methyl-functionalized amorphous SiO₂ (model of SiOCH) with 2.8 Si-CH₃/nm² and 1.4 OH/nm², SiHCl3 adsorbed, 1.45 nm² periodic slab model by HSE06-D3(BJ)//r2SCAN+rVV10 (remark: not checked against measurements; one patch of a glass that a learned potential made; the slab may have a lower form) → energy of molecular adsorption, with negative values meaning bound -0.63 eV